Relaxed structures from a DFT study of Ru at the Σ9 (114)[1-10] symmetric tilt grain boundary in fcc Cu

They can include metastable forms and reference structures, such as a clean host or a free molecule. Learned potentials proposed many of the starting structures, and made any amorphous part.

A bicrystal and its third vector (Cu215Ru), relaxed in r2SCAN:
216
Lattice="10.1135 0 0 5.0567 10.727 0.0015 0 0.0031 22.9177" pbc="T T T"
Cu 5.693 7.973 0.039
Cu 8.22 7.973 0.039
Cu 10.75 7.972 0.039
Cu 13.277 7.972 0.039
Cu 3.163 4.626 0.6
Cu 5.693 4.628 0.597
Cu 8.221 4.628 0.597
Cu 10.751 4.627 0.6
Cu 0.635 0.573 1.012
Cu 3.165 0.573 1.012
Cu 5.692 0.577 1.011
Cu 8.222 0.577 1.011
Cu 4.426 6.586 1.58
Cu 6.957 6.581 1.574
Cu 9.487 6.586 1.58
Cu 12.013 6.583 1.579
Cu 4.426 9.204 2.003
Cu 6.956 9.202 2.001
Cu 9.487 9.204 2.003
Cu 12.013 9.205 2.001
Cu 3.166 2.734 2.139
Cu 5.695 2.737 2.141
Cu 8.218 2.737 2.141
Cu 10.747 2.734 2.139
Cu 3.165 5.02 3.02
Cu 5.693 5.02 3.017
Cu 8.22 5.02 3.017
Cu 10.748 5.02 3.02
Cu 1.9 0.824 3.146
Cu 6.957 0.825 3.15
Cu 4.43 0.824 3.151
Cu 9.483 0.824 3.151
Cu 5.693 7.459 3.557
Cu 8.22 7.459 3.557
Cu 10.751 7.459 3.564
Cu 13.276 7.459 3.564
Cu 1.9 3.252 4.21
Cu 4.429 3.25 4.215
Cu 6.957 3.254 4.221
Cu 9.484 3.25 4.215
Cu 5.693 9.752 4.287
Cu 8.22 9.752 4.287
Cu 10.75 9.753 4.293
Cu 13.276 9.753 4.293
Cu 4.428 5.733 5.027
Cu 6.957 5.732 5.026
Cu 9.485 5.733 5.027
Cu 12.013 5.732 5.026
Cu 3.164 1.4 5.227
Cu 5.692 1.401 5.233
Cu 8.221 1.401 5.233
Cu 10.749 1.401 5.228
Cu 4.429 8.045 5.726
Cu 6.957 8.041 5.724
Cu 9.484 8.045 5.726
Cu 12.013 8.043 5.729
Cu 3.163 3.955 6.224
Cu 5.689 3.961 6.231
Cu 8.224 3.961 6.231
Cu 10.75 3.955 6.224
Cu 6.956 10.351 6.426
Cu 9.485 10.355 6.43
Cu 12.013 10.353 6.432
Cu 14.542 10.356 6.43
Cu 1.9 2.099 7.242
Cu 4.427 2.11 7.243
Cu 6.956 2.109 7.242
Cu 9.486 2.11 7.243
Cu 3.166 6.33 7.163
Cu 5.694 6.332 7.165
Cu 8.219 6.332 7.165
Cu 10.748 6.33 7.163
Cu 5.695 8.626 7.892
Cu 8.218 8.626 7.892
Cu 10.744 8.63 7.896
Cu 13.282 8.63 7.896
Cu 4.426 4.537 8.314
Cu 6.956 4.537 8.311
Cu 9.487 4.537 8.314
Cu 12.013 4.512 8.302
Cu 0.634 0.333 8.438
Cu 3.166 0.333 8.438
Cu 5.693 0.341 8.44
Cu 8.22 0.341 8.441
Cu 3.163 2.616 9.318
Cu 5.691 2.625 9.318
Cu 8.222 2.625 9.318
Cu 10.749 2.616 9.318
Cu 4.459 6.887 9.455
Cu 6.957 6.886 9.459
Cu 9.455 6.888 9.455
Ru 12.014 6.878 9.462
Cu 6.956 9.499 9.878
Cu 9.484 9.501 9.881
Cu 12.013 9.51 9.885
Cu 14.542 9.501 9.881
Cu 5.694 4.785 10.449
Cu 8.219 4.785 10.449
Cu 3.163 4.774 10.456
Cu 10.75 4.774 10.456
Cu 0.632 0.727 10.857
Cu 3.167 0.727 10.857
Cu 5.694 0.737 10.862
Cu 8.219 0.737 10.862
Cu 5.693 8.124 11.429
Cu 8.22 8.124 11.429
Cu 10.747 8.123 11.428
Cu 13.28 8.123 11.428
Cu 1.9 2.735 11.502
Cu 4.426 2.75 11.499
Cu 9.487 2.75 11.499
Cu 6.956 2.752 11.5
Cu 4.427 6.102 12.054
Cu 6.956 6.104 12.058
Cu 9.486 6.102 12.054
Cu 12.013 6.103 12.063
Cu 6.956 10.158 12.477
Cu 9.484 10.161 12.48
Cu 12.013 10.152 12.475
Cu 14.542 10.161 12.481
Cu 3.161 4.138 13.038
Cu 5.689 4.144 13.035
Cu 8.223 4.144 13.035
Cu 10.752 4.138 13.038
Cu 3.164 1.525 13.469
Cu 5.693 1.526 13.464
Cu 8.22 1.526 13.465
Cu 10.749 1.525 13.469
Cu 4.43 7.996 13.604
Cu 6.956 7.992 13.604
Cu 9.483 7.996 13.604
Cu 12.013 7.989 13.601
Cu 4.426 5.706 14.474
Cu 6.956 5.704 14.478
Cu 9.487 5.706 14.474
Cu 12.013 5.704 14.48
Cu 5.696 9.904 14.616
Cu 8.217 9.904 14.616
Cu 10.751 9.9 14.61
Cu 13.276 9.9 14.61
Cu 1.9 3.27 15.025
Cu 4.429 3.268 15.025
Cu 6.956 3.269 15.02
Cu 9.484 3.268 15.025
Cu 4.429 0.973 15.749
Cu 9.484 0.973 15.749
Cu 5.693 7.472 15.677
Cu 8.22 7.472 15.678
Cu 10.75 7.474 15.674
Cu 13.276 7.474 15.674
Cu 1.9 0.977 15.757
Cu 6.957 0.975 15.753
Cu 3.164 4.995 16.49
Cu 5.691 4.996 16.486
Cu 8.222 4.996 16.486
Cu 10.749 4.995 16.49
Cu 4.427 9.326 16.69
Cu 6.957 9.324 16.695
Cu 9.486 9.326 16.69
Cu 12.013 9.326 16.693
Cu 3.165 2.685 17.191
Cu 5.693 2.685 17.19
Cu 8.22 2.685 17.19
Cu 10.748 2.685 17.191
Cu 4.427 6.771 17.686
Cu 6.957 6.77 17.693
Cu 9.486 6.771 17.686
Cu 12.013 6.77 17.688
Cu 0.635 0.374 17.891
Cu 3.165 0.374 17.892
Cu 5.692 0.374 17.891
Cu 8.221 0.374 17.891
Cu 4.429 4.397 18.63
Cu 6.956 4.397 18.623
Cu 9.484 4.397 18.629
Cu 12.013 4.394 18.627
Cu 5.691 8.622 18.705
Cu 8.222 8.622 18.705
Cu 10.749 8.622 18.705
Cu 13.278 8.622 18.705
Cu 1.9 2.101 19.359
Cu 4.428 2.102 19.357
Cu 6.957 2.103 19.357
Cu 9.485 2.102 19.357
Cu 3.164 6.194 19.768
Cu 5.69 6.194 19.769
Cu 8.223 6.194 19.769
Cu 10.75 6.194 19.768
Cu 6.957 10.391 19.9
Cu 9.485 10.39 19.901
Cu 12.013 10.393 19.9
Cu 14.541 10.391 19.901
Cu 4.427 8.103 20.778
Cu 6.957 8.106 20.777
Cu 9.486 8.103 20.778
Cu 12.013 8.106 20.777
Cu 3.164 3.846 20.913
Cu 5.692 3.847 20.913
Cu 8.221 3.847 20.913
Cu 10.749 3.846 20.913
Cu 0.635 1.226 21.341
Cu 3.165 1.226 21.341
Cu 5.693 1.227 21.342
Cu 8.221 1.227 21.342
Cu 4.427 5.943 21.908
Cu 6.957 5.942 21.901
Cu 9.487 5.943 21.908
Cu 12.013 5.942 21.905
Cu 6.957 9.996 22.319
Cu 9.486 9.993 22.32
Cu 12.013 9.996 22.321
Cu 14.541 9.993 22.32
Cu 1.9 2.619 22.875
Cu 4.428 2.618 22.878
Cu 6.957 2.622 22.877
Cu 9.485 2.618 22.878

A bicrystal and its third vector (Cu53Ru), relaxed in r2SCAN:
54
Lattice="2.5284 0 0.0001 0 10.727 -0.0017 0.0005 -0.0036 22.9956" pbc="T T T"
Cu 0.634 7.981 0.033
Cu 0.634 4.635 0.594
Cu 0.635 0.577 1.013
Cu 1.898 6.593 1.577
Cu 1.899 9.209 2.005
Cu 0.634 2.739 2.134
Cu 0.634 5.025 3.014
Cu 1.898 0.83 3.157
Cu 0.634 7.463 3.564
Cu 1.898 3.253 4.207
Cu 0.634 9.758 4.301
Cu 1.898 5.732 5.028
Cu 0.634 1.407 5.243
Cu 1.898 8.045 5.732
Cu 0.634 3.944 6.222
Cu 1.898 10.358 6.446
Cu 0.634 6.31 7.168
Cu 1.898 2.105 7.268
Cu 0.634 8.633 7.905
Cu 1.898 4.478 8.319
Cu 0.634 0.331 8.465
Cu 0.634 2.592 9.359
Ru 1.898 6.872 9.491
Cu 1.899 9.515 9.923
Cu 0.634 4.741 10.502
Cu 0.635 0.718 10.906
Cu 0.635 8.14 11.498
Cu 1.899 2.731 11.551
Cu 1.899 6.091 12.114
Cu 1.899 10.165 12.543
Cu 0.635 4.126 13.094
Cu 0.635 1.521 13.528
Cu 1.899 7.989 13.665
Cu 1.899 5.699 14.527
Cu 0.635 9.894 14.674
Cu 1.899 3.264 15.087
Cu 0.635 7.463 15.737
Cu 1.899 0.967 15.813
Cu 0.635 4.992 16.549
Cu 1.899 9.316 16.755
Cu 0.635 2.679 17.254
Cu 1.899 6.765 17.755
Cu 0.635 0.368 17.957
Cu 1.899 4.391 18.692
Cu 0.635 8.618 18.773
Cu 1.899 2.096 19.425
Cu 0.635 6.187 19.839
Cu 1.899 10.388 19.97
Cu 1.899 8.1 20.847
Cu 0.635 3.837 20.982
Cu 0.635 1.224 21.412
Cu 1.899 5.937 21.978
Cu 1.9 9.991 22.393
Cu 1.899 2.612 22.953
